ordered CdS₀.₅Se₀.₅ (P3m1)
functional: LDA
remark: doubtful: it includes the strain energy of another functional's geometry
relative energy E_rel (reference: Pmc21 ordering): 4.459 meV/atom